Calculations on the band of the rock of CH3 bonded to Si (the highest in wavenumber of 3 such; 3 modes per cell) at the reacting site before the step O-SiMe3* + ZnEt2 → O-ZnEt* + SiMe3Et (earlier: SiMe3(NMe2) binds at O-H and loses NMe2 as HNMe2) on SiO2(101) (α-cristobalite, 4.9 single silanols/nm²) (lateral cell size 1.6 nm²) with rev-vdW-DF2 (remark: not checked against measurements) yield an IR intensity per cell with the field normal to the surface of 37 km/mol.